Calculated properties

supported Sn_4 cluster on bare NiAl(110), energetically preferred 3D or upright adsorption geometry by r2SCAN+rVV10 → shortest Sn-Sn bond length in the cluster 2.90 Å, closest contact with a surface Ni atom 2.48 Å, Bader net charge on the supported cluster (positive = electron-deficient) 0.02 e, net Hirshfeld spin moment of the cluster 0.0 Bohr magnetons, adhesion energy from a single-point free-cluster reference at the supported geometry (positive if bound) 7.39 eV
interstitially incorporated Ru in amorphous W<sub>4</sub>N, geometry-optimized from the largest cavities, site average by PBEsol on r2SCAN geometries (remark: not checked against measurements; a learned potential made the glass) → E<sub>sol</sub> (ref. bulk Ru) 1.02 eV
a-InGaZnO (In:Ga:Zn = 2:1:3), O atom (bonded to 2 In and 2 Zn at 2.04 to 2.20 Å), quenched, defect-free, sample ID 5 by r2SCAN with semicore states (remark: such values missed their lab check; a learned potential made the glass) → ¹⁷O QCC (C_Q) -2.84 MHz
amorphous InGaO_x (In/Ga = 1/5), free of defects by HSE06 ΔSCF on r2SCAN geometries (remark: such values missed their lab check; a learned potential made the glass) → shift of the mean binding-energy separation E<sub>B</sub>(O 1s) − E<sub>B</sub>(Ga 2p) from its crystalline β-Ga<sub>2</sub>O<sub>3</sub> value, mean of 8 quenched samples -0.15 eV, lowest of 8 quenched samples, change in the mean E<sub>B</sub>(O 1s) − E<sub>B</sub>(Ga 2p) relative to crystalline β-Ga<sub>2</sub>O<sub>3</sub> -0.19 eV, sample-minus-crystalline β-Ga<sub>2</sub>O<sub>3</sub> shift in the mean O 1s − Ga 2p binding-energy difference, max over 8 quenched samples -0.11 eV, spread (1 SD) of the change in the mean O 1s − Ga 2p core-level binding energy separation among 8 quenched structures 0.03 eV, sample-averaged shift (8 quenched samples) in the mean O 1s minus In 3d binding-energy difference, referenced to crystalline In<sub>2</sub>O<sub>3</sub> 0.26 eV, lowest value over 8 quenched samples of the change in the mean O 1s less In 3d binding-energy difference relative to crystalline In<sub>2</sub>O<sub>3</sub> 0.09 eV